Simulation summary

Calculations on SiMe3(OEt) adsorbed on bare Cu(111) (not dissociated, surface concentration 0.67E14 cm-2) with r2SCAN+rVV10 yield a shortest O_ads–Cu_surf bond distance of 2.38 Å, a largest Si-O bond length change, adsorbed minus free molecule of 0.033 Å and a largest C-O bond length change, adsorbed minus free molecule of 0.020 Å.